Computed values

With SOGGA, we obtain for copper replacing nickel in InNi3 [P63/mmc] (1 in 18) (remark: doubtful) a net spin moment of the cell of 1.623 μB. Calculations on Au substituting for W in SrWO4 [C2/c] (1 in 4) with PBEsol+SOC (remark: doubtful: the moment doesn't fit the electron count, so bands are partly filled on this k-mesh) yield a net spin moment of the cell of 2.762 μB, a largest spin moment on one atom of 0.563 μB and a largest orbital moment on one atom, in size of 0.033 μB.